DFT results

crystal  symmetry  system  theory  remark  result
tetragonal Ba3HfPb2O9  P4/mmm, tetragonal  at 3 GPa  GGA-PBE  doubtful  density of states within about 0.4 eV of the Fermi energy 0.046 states/eV per atom
monoclinic ordered TiSi0.625Ge0.375  P2/m, monoclinic  +4.5% biaxial strain in the (001) plane  GGA-PBEsol  -  density of states within about 0.4 eV of the Fermi energy 0.599 states/eV per atom; E(ε) − E(0) 23.44 meV per atom; average of the two in-plane principal stresses (tension taken as positive) 4.826 GPa
Pt8GeSi7  Pm  +3% biaxial strain in the (100) plane  GGA-PBEsol  -  density of states within about 0.4 eV of the Fermi energy 0.289 states/eV per atom; E(ε) − E(0) 22.70 meV per atom; average of the two in-plane principal stresses (tension taken as positive) 7.793 GPa
Sn4S3Se2Te3  Pm  -  optB86b-vdW  -  density of states within about 0.4 eV of the Fermi energy 0.299 states/eV per atom
TiV2NbO8  C2/m  +1% biaxial strain in the (010) plane  GGA-PBE  -  density of states within about 0.4 eV of the Fermi energy 0.470 states/eV per atom; DOS spin polarization near EF 90.45 %; largest local magnetic moment (spin contribution) 1.092 μ_B; E(ε) − E(0) 2.297 meV per atom; average of the two in-plane principal stresses (tension taken as positive) 3.400 GPa
monoclinic AlGaNP  Pc, monoclinic  -  GGA-PBE  -  density of states within about 0.4 eV of the Fermi energy 0.069 states/eV per atom
SnSi11  C222  at 12 GPa  WC  -  density of states within about 0.4 eV of the Fermi energy 0.348 states/eV per atom
Ba4Bi3  I-43d  -  GGA-PBEsol  doubtful  density of states within about 0.4 eV of the Fermi energy 0.616 states/eV per atom
Nb3Ni2Al7  Fmmm  -  r2SCAN+rVV10  -  density of states within about 0.4 eV of the Fermi energy 0.874 states/eV per atom
monoclinic ordered Hf0.25Ti0.75N  C2/m, monoclinic  +2.4% biaxial strain in the (100) plane  GGA-PBE  -  density of states within about 0.4 eV of the Fermi energy 0.408 states/eV per atom; E(ε) − E(0) 18.27 meV per atom; average of the two in-plane principal stresses (tension taken as positive) 11.56 GPa
monoclinic Cd3SeTe2  C2/m, monoclinic  -  GGA-PBEsol  doubtful  density of states within about 0.4 eV of the Fermi energy 0.296 states/eV per atom
ScHfMo2Ga2  Amm2  +3% uniaxial strain along [010], other dimensions held  GGA-PBEsol  doubtful: the average over energy may be far from the value at the Fermi level itself, and can even change the other way  density of states within about 0.4 eV of the Fermi energy 0.737 states/eV per atom